{"formula": "gaseous Rh(MeCp)(C2H4)", "case": "name: (ethylene)(methylcyclopentadienyl)rhodium", "xc": "ωB97M-V//ωB97X-D3(BJ)", "contribution of rhodium 4d atomic orbitals to the molecular orbital that loses an electron on vertical ionization [%]": 50, "contribution of carbon 2p atomic orbitals to the molecular orbital that loses an electron on vertical ionization [%]": 46, "RMS radius of the vertically ionized orbital [Å]": 1.8}
{"formula": "gaseous RhCp(NMe3)", "case": "name: (cyclopentadienyl)(trimethylamine)rhodium", "xc": "ωB97M-V//ωB97X-D3(BJ)", "contribution of rhodium 4d atomic orbitals to the molecular orbital that loses an electron on vertical ionization [%]": 46, "contribution of carbon 2p atomic orbitals to the molecular orbital that loses an electron on vertical ionization [%]": 34, "contribution of rhodium 5s atomic orbitals to the molecular orbital that loses an electron on vertical ionization [%]": 12, "RMS radius of the vertically ionized orbital [Å]": 1.9}
{"formula": "gaseous RhCp(CO)(OH2)", "case": "name: aqua(carbonyl)(cyclopentadienyl)rhodium", "xc": "ωB97M-V//ωB97X-D3(BJ)", "contribution of rhodium 4d atomic orbitals to the molecular orbital that loses an electron on vertical ionization [%]": 48, "contribution of carbon 2p atomic orbitals to the molecular orbital that loses an electron on vertical ionization [%]": 45, "contribution of oxygen 2p atomic orbitals to the molecular orbital that loses an electron on vertical ionization [%]": 5, "RMS radius of the vertically ionized orbital [Å]": 1.9}
{"formula": "gaseous RhO2", "case": "name: rhodium dioxide", "xc": "ωB97M-V//ωB97X-D3(BJ)", "remark": "spin-contaminated", "contribution of rhodium 4d atomic orbitals to the molecular orbital that loses an electron on vertical ionization [%]": 35, "contribution of rhodium 5s atomic orbitals to the molecular orbital that loses an electron on vertical ionization [%]": 31, "contribution of oxygen 2p atomic orbitals to the molecular orbital that loses an electron on vertical ionization [%]": 29, "fraction of the orbital vacated by vertical ionization not spanned by the occupied free-atom shells [%]": 5, "RMS radius of the vertically ionized orbital [Å]": 1.5}